First-principles data

Q: What does PBEsol give for the (110) surface of MgLa2Y in P4mm (10.4 Å film)?
A: The density of electronic states g(E) within roughly 0.2 eV on either side of the Fermi level is 1.459 states/eV per atom.

Task: estimate the PBEsol result for the (010) surface of Pd₂Ni intermetallic in #71 (9.2 Å thick layer).
Answer: density of electronic states g(E) within roughly 0.2 eV on either side of the Fermi level 1.667 states/eV per atom, degree of spin polarisation around E_F -65.49 % and maximum site-projected spin moment 0.929 μ_B